Calculated properties

[r2SCAN] SrBi2O4 (C2/m): average volume per atom = 18.9 A^3/atom